1. Ga₃BP₃Sb in Amm2: HSE06 computed E_gap 1.54 eV
2. Al4P3As in R3m, at 8 GPa: DD-RSH-CAM computed E_gap 2.00 eV
3. Mg₂TiTaN₄ in P2/m: PBEsol+SOC computed E_gap 0.00 eV
4. hexagonal-diamond germanium in P6₃/mmc, +1.5% [11̄00] uniaxial strain: HLE17 computed E_gap 0.00 eV